When GeSe<sub>2</sub> glass (based on 5 structures with 102 atoms each) is calculated with PBE0-D3(BJ) on r2SCAN+rVV10 geometries (remark: a learned potential made the glass), the calculated median gap at Γ with tail states is 2.36 eV.